Simulation summary

r²SCAN gives Nb4RhC2 in #63 an interband contribution to ε_2 at 0.5 eV of 85, an interband contribution to ε_2 at 0.75 eV of 67, an interband contribution to ε_2 at 1 eV of 48, an interband contribution to ε_2 at 1.25 eV of 37, an interband contribution to ε_2 at 1.5 eV of 32 and an interband contribution to ε_2 at 2 eV of 22.
r²SCAN predicts that NbWMn4 in #216 has an interband contribution to ε_2 at 0.5 eV of 79, an interband contribution to ε_2 at 0.75 eV of 56, an interband contribution to ε_2 at 1 eV of 42, an interband contribution to ε_2 at 1.25 eV of 41, an interband contribution to ε_2 at 1.5 eV of 38 and an interband contribution to ε_2 at 2 eV of 29.
r²SCAN predicts that Nb2WB2 in #127 has an interband contribution to ε_2 at 0.5 eV of 64, an interband contribution to ε_2 at 0.75 eV of 50, an interband contribution to ε_2 at 1 eV of 41, an interband contribution to ε_2 at 1.25 eV of 37, an interband contribution to ε_2 at 1.5 eV of 31 and an interband contribution to ε_2 at 2 eV of 24.
r2SCAN+rVV10 predicts that NiTeSe in #8 has an interband contribution to ε_2 at 0.5 eV of 48, an interband contribution to ε_2 at 0.75 eV of 34, an interband contribution to ε_2 at 1 eV of 43, an interband contribution to ε_2 at 1.25 eV of 37, an interband contribution to ε_2 at 1.5 eV of 29 and an interband contribution to ε_2 at 2 eV of 21.
r²SCAN gives Y4IrAg3 in #123 an interband contribution to ε_2 at 0.5 eV of 66, an interband contribution to ε_2 at 0.75 eV of 33, an interband contribution to ε_2 at 1 eV of 17, an interband contribution to ε_2 at 1.25 eV of 9.4, an interband contribution to ε_2 at 1.5 eV of 5.7 and an interband contribution to ε_2 at 2 eV of 7.2.
r²SCAN predicts that Ti5Rh2In4 in #55 has an interband contribution to ε_2 at 0.5 eV of 69, an interband contribution to ε_2 at 0.75 eV of 53, an interband contribution to ε_2 at 1 eV of 43, an interband contribution to ε_2 at 1.25 eV of 33, an interband contribution to ε_2 at 1.5 eV of 29 and an interband contribution to ε_2 at 2 eV of 22.
r²SCAN gives MgPd5Cu4 in #123 an interband contribution to ε_2 at 0.5 eV of 23, an interband contribution to ε_2 at 0.75 eV of 20, an interband contribution to ε_2 at 1 eV of 26, an interband contribution to ε_2 at 1.25 eV of 32, an interband contribution to ε_2 at 1.5 eV of 31 and an interband contribution to ε_2 at 2 eV of 18.
r²SCAN predicts that TiMn2AlC2 in #194 has an interband contribution to ε_2 at 3 eV of 17 and an interband contribution to ε_2 at 5 eV of 13.
r²SCAN gives MgAg4Ga in #123 an interband contribution to ε_2 at 0.5 eV of 105, an interband contribution to ε_2 at 0.75 eV of 44, an interband contribution to ε_2 at 1 eV of 18, an interband contribution to ε_2 at 1.25 eV of 9.3, an interband contribution to ε_2 at 1.5 eV of 8.7 and an interband contribution to ε_2 at 2 eV of 14.
r²SCAN predicts that Mg2CuZn3 in #194 has an interband contribution to ε_2 at 0.5 eV of 31, an interband contribution to ε_2 at 0.75 eV of 36, an interband contribution to ε_2 at 1 eV of 53, an interband contribution to ε_2 at 1.25 eV of 66, an interband contribution to ε_2 at 1.5 eV of 48 and an interband contribution to ε_2 at 2 eV of 25.
r²SCAN gives Nb5Mo4Cu in #123 an interband contribution to ε_2 at 3 eV of 20 and an interband contribution to ε_2 at 5 eV of 19.
r²SCAN predicts that Ti4Fe in I4/mmm has an interband contribution to ε_2 at 0.5 eV of 83, an interband contribution to ε_2 at 0.75 eV of 66, an interband contribution to ε_2 at 1 eV of 34, an interband contribution to ε_2 at 1.25 eV of 20, an interband contribution to ε_2 at 1.5 eV of 23 and an interband contribution to ε_2 at 2 eV of 25.
r²SCAN predicts that Sc4AuZnC2 in P-6m2 has an interband contribution to ε_2 at 0.5 eV of 35, an interband contribution to ε_2 at 0.75 eV of 41, an interband contribution to ε_2 at 1 eV of 21, an interband contribution to ε_2 at 1.25 eV of 14, an interband contribution to ε_2 at 1.5 eV of 9.8 and an interband contribution to ε_2 at 2 eV of 18.
r²SCAN gives SrCa4La in #123 an interband contribution to ε_2 at 0.5 eV of 82, an interband contribution to ε_2 at 0.75 eV of 46, an interband contribution to ε_2 at 1 eV of 26, an interband contribution to ε_2 at 1.25 eV of 19, an interband contribution to ε_2 at 1.5 eV of 13 and an interband contribution to ε_2 at 2 eV of 6.9.
r²SCAN gives CaNi3B2 in #191 an interband contribution to ε_2 at 0.5 eV of 25, an interband contribution to ε_2 at 0.75 eV of 35, an interband contribution to ε_2 at 1 eV of 41, an interband contribution to ε_2 at 1.25 eV of 28, an interband contribution to ε_2 at 1.5 eV of 28 and an interband contribution to ε_2 at 2 eV of 17.
r²SCAN gives Ca2MgGa4Al3 in P-4m2 an interband contribution to ε_2 at 3 eV of 26 and an interband contribution to ε_2 at 5 eV of 5.1.
r²SCAN gives SrAg4Au in F-43m an interband contribution to ε_2 at 0.5 eV of 53, an interband contribution to ε_2 at 0.75 eV of 41, an interband contribution to ε_2 at 1 eV of 34, an interband contribution to ε_2 at 1.25 eV of 30, an interband contribution to ε_2 at 1.5 eV of 20 and an interband contribution to ε_2 at 2 eV of 11.
r²SCAN predicts that YbCo2Ge2 in #139 has an interband contribution to ε_2 at 0.5 eV of 57, an interband contribution to ε_2 at 0.75 eV of 45, an interband contribution to ε_2 at 1 eV of 30, an interband contribution to ε_2 at 1.25 eV of 25, an interband contribution to ε_2 at 1.5 eV of 19 and an interband contribution to ε_2 at 2 eV of 12.
r²SCAN gives BaCoAl4Si2 in #123 an interband contribution to ε_2 at 0.5 eV of 50, an interband contribution to ε_2 at 0.75 eV of 36, an interband contribution to ε_2 at 1 eV of 28, an interband contribution to ε_2 at 1.25 eV of 24, an interband contribution to ε_2 at 1.5 eV of 20 and an interband contribution to ε_2 at 2 eV of 23.
r²SCAN gives ZnGa8Al2 in #123 an interband contribution to ε_2 at 0.5 eV of 341, an interband contribution to ε_2 at 0.75 eV of 173, an interband contribution to ε_2 at 1 eV of 99, an interband contribution to ε_2 at 1.25 eV of 61, an interband contribution to ε_2 at 1.5 eV of 37 and an interband contribution to ε_2 at 2 eV of 17.
r²SCAN predicts that VWIr6 in P-6m2 has an interband contribution to ε_2 at 3 eV of 37 and an interband contribution to ε_2 at 5 eV of 13.
r²SCAN gives BaMg9In2 in #141 an interband contribution to ε_2 at 3 eV of 7.0 and an interband contribution to ε_2 at 5 eV of 1.6.
r²SCAN predicts that La3Pd12Ga in #123 has an interband contribution to ε_2 at 3 eV of 19 and an interband contribution to ε_2 at 5 eV of 10.
r²SCAN gives TaRuAs in #62 an interband contribution to ε_2 at 3 eV of 22 and an interband contribution to ε_2 at 5 eV of 9.9.